Calculated properties

- Ti substituting for Ru at the Σ5 (210)[001] symmetric tilt grain boundary in CsCl-type RuAl, most stable site, one solute atom per 1.19 nm²: r2SCAN d_min(Ti-Ru) at the Ti solute 2.47 Å, d_min(Ti-Al) at the Ti solute 2.61 Å, Bader charge of solute Ti 1.41 e, titanium solute atomic volume from Voronoi analysis 15.0 Å^3